DFT results

When Sb on Sn's site in pyrite-type SnO2 (Pa-3) is calculated with HSE, the (+1/0) level relative to the valence band maximum is 2.57 eV and the (+1/0) level's depth below the conduction band minimum is 0.00 eV. In the lab, SnO2 (P42/mnm) shows a defect level below the conduction band of 35 meV (for Sb, donor). We ran r2SCAN with HSE06 band edges on a Sm substitutional on Ho (Sm_Ho) in Ho2Si4CN6 (P21/c) (site multiplicity 4, Wyckoff letter e, coordinates 0.17 0.07 0.91) (remark: Its formation energy is below zero at every Fermi level, so either the crystal takes up this defect in bulk, or a competing phase that would limit it isn't listed; 4f levels left out) and found that its (+1/0) level relative to the valence band maximum is 0.22 eV and its (+1/0) level's depth below the conduction band minimum is 4.21 eV. When palladium ditelluride(0 0 1) (Cmce) (outermost layer Te, subsurface Pd) is calculated with r2SCAN+rVV10, the work function is 4.7 eV. We ran HSE on Sn on In's site next to interstitial F in InGaZnO4 (P2/m) (an ordered alloy) (remark: Sn_In–F_i(+2) can rearrange into a lower defect; Sn_In–F_i can rearrange into a lower defect) and found that its net spin moment at charge +2 is 0 Bohr magnetons.